DFT results

ωB97X-D3(BJ) run on the transition state of the gas-phase reaction MoO2Br2 + Si(OOH)(OSiH3)3 → MoO2(OOSi(OSiH3)3)Br + HBr, singlet path; second reactant: a molecular model of a hydroperoxide; surface modeled: silica (remark: another of the model's groups binds in the highest saddle, which may lie too low) finished: bond-forming H···Br distance = 1.62 Å, Mayer bond order of the developing hydrogen–bromine bond = 0.60
ωB97X-D3(BJ) run on transition state for conversion of NbBr5 and N2H4 into Nb(NH2NH)Br4 and HBr by homogeneous vapor-phase protonolysis, step 1 of the 2-step path with 2S+1 = 1 finished: r(H–Br) for the bond made in the reaction = 2.17 Å, Mayer bond order of the H–Br bond formed in the reaction = 0.22
ωB97X-D3(BJ) run on the reactant complex of the gas-phase reaction MoO2Br2 + Si(OH)(OSiH3)3 → MoO2(OSi(OSiH3)3)Br + HBr, singlet; second reactant: a molecular model of a lone silanol; surface modeled: silica finished: r(H–Br) for the bond made in the reaction = 2.80 Å, Mayer bond order of the H–Br bond formed in the reaction = 0.00
ωB97X-D3(BJ) run on transition state for conversion of TiBr4 and N2H4 into Ti(NH2NH)Br3 and HBr by homogeneous vapor-phase protonolysis, step 2 of the 2-step path with 2S+1 = 1 finished: r(H–Br) for the bond made in the reaction = 1.69 Å, Mayer bond order of the H–Br bond formed in the reaction = 0.61
ωB97X-D3(BJ) run on entrance-channel complex of the gas-phase MoO2Br2 + N2H4 → MoO2(NH2NH)Br + HBr protolysis, spin multiplicity 1 finished: r(H–Br) for the bond made in the reaction = 2.88 Å, Mayer bond order of the H–Br bond formed in the reaction = 0.00
ωB97X-D3(BJ) run on transition state of the gas-phase reaction MoO2Br2 + Si(OH)(CH3)(OSiH3)2 → MoO2(OSi(CH3)(OSiH3)2)Br + HBr, singlet path; second reactant: a molecular model of a silanol beside a methyl; surface modeled: a low-k organosilicate finished: bond-forming H···Br distance = 1.56 Å, Mayer bond order of the developing hydrogen–bromine bond = 0.70
ωB97X-D3(BJ) run on the reactant complex of the gas-phase silylation MoBr4 + SiH4 → Mo(SiH3)Br3 + HBr, triplet finished: r(H–Br) for the bond made in the reaction = 2.70 Å, Mayer bond order of the H–Br bond formed in the reaction = 0.00